DFT results

ZnNiTi4 (P4/mmm), (110)-oriented surface, 4.2 Å thick film
functional: HSE
work function: 3.92 eV

Ti5Sb3, (101)-oriented slab, thickness ~7 Å, Hf replacing the outermost Ti atoms
functional: HSE
work function: 3.78 eV

In3MgBa, (100)-oriented slab, roughly 7 angstroms thick
functional: GGA-PBEsol
work function: 3.66 eV

SnMgBaAs2 (Cmc21), (100)-oriented surface, 6.8 Å thick film
functional: HSE
remark: doubtful
work function: 3.48 eV